| crystal | case | theory | remark | result |
|---|---|---|---|---|
| interstitial Cl in amorphous InGaZnO4 (cooled at 3 K/ps) | at a site where it rests at charge -1 as a chloride ion, with Cl bonded to Ga at 2.47 Å, Zn at 2.79 Å, Zn at 2.81 Å, Fermi level at the conduction band minimum, against ½Cl2 | HSE06 hybrid DFT | a learned potential made the glass; not checked against measurements; one site in one model | formation energy (charge -1) -0.22 eV |
| amorphous SiO2 surface with an OH density of 4.1 nm⁻² | reaction [C4H10O3P]* + Mo(CO)6 → [C4H10O3P]Mo(CO)5* + CO at a full inhibitor layer of butylphosphonic acid (bound by BuPO3H2 + OH* → PC4H10O3* + H2O; 3.4 per nm²), 1.45 nm² cell | HSE06-D3(BJ)//r2SCAN+rVV10 | not checked against measurements; one patch of a glass that a learned potential made; the slab has a lower form | reaction energy (from the separated reactants to the adsorbed products) 0.50 eV |